[LDA] MgZn2O3 (space group Pmn21), (010) surface, 9.6 Å film: E_vac − E_CBM = 3.96 eV
[HSE06] CuScSSe (space group C2/m), (110) facet, 10.7 Å film: E_vac − E_CBM = 3.78 eV